DFT results

r²SCAN predicts that Co5Ta4As5 (#82) has a nearest-neighbour Ta–Co distance of 2.38 Å and a nearest-neighbour Co–As distance of 2.39 Å.
r²SCAN+rVV10 predicts that RhNaCs2I6 (#225) has a nearest-neighbour Rh–I distance of 2.69 Å, a nearest-neighbour Na–I distance of 3.09 Å and a nearest-neighbour Cs–I distance of 4.09 Å.
r²SCAN+U predicts that monoclinic TiLi3F6 has a nearest-neighbour Li–F distance of 1.84 Å and a nearest-neighbour Ti–F distance of 1.91 Å.
r²SCAN predicts that CsK2AuO2 (Pnma) has a nearest-neighbour Au–O distance of 2.01 Å, a nearest-neighbour K–O distance of 2.72 Å and a nearest-neighbour Cs–O distance of 2.74 Å.